mBJ predicts that Mg2SnGeO6 (R3) has an electron effective mass of 0.41 m_e. PET-OMat-S (machine-learned potential) predicts that hexagonal BVC₂ (No. 186) (remark: without LO-TO splitting) has a highest zone-center phonon of 746 cm-1. SevenNet-0 (machine-learned potential) predicts that trigonal SnCd₂Se₂Te (No. 156) (at a pressure of 1.5 GPa) has a volume of 25.8 Å³/atom. PBE predicts that trigonal SnZnO₂ (No. 156) has a volume of 16.5 Å³/atom. rigid-ion Morse (force field) predicts that monoclinic CoNiO₂ (No. 10) (ε_biax = +2.4% in the (001) plane) (remark: doubtful: it relaxed to a cell whose proportions differ from the given one's by over 8%) has an energy relative to the unstrained cell of 9.901 meV/atom and a mean in-plane stress, positive in tension of 6.619 GPa. PET-MAD-S 1.6 (machine-learned potential) predicts that Rb2CuBiF6 (P4/mmm) has a bulk modulus of 42 GPa. PBE0@PBE gives monoclinic ZnCd₂WN₄ (No. 7) (ε_biax = +0.75% in the (001) plane) a computed smallest direct gap of 3.318 eV. PBEsol gives hexagonal TaWMo₂C₄ (No. 187) a formation energy of -0.07 eV/atom. GFN1-xTB (tight binding) predicts that rhombohedral Ge₂C₃ (No. 166) has a density of states within about 0.2 eV of the Fermi level of 0.194 states/eV per atom. MACE-MPA-0 (machine-learned potential) gives tetragonal V₂FeAu (No. 123) a volume of 14.2 Å³/atom. PET-MAD-S 1.6 (machine-learned potential) gives K3BiSbCl9 (P3m1) a volume of 32.7 Å³/atom. r2SCAN gives Al2PSb (R3m) (+3.6% shear strain between [1-100] and [11-20]) a lowest optical phonon at the zone centre (negative if imaginary) of 78.64 cm⁻¹.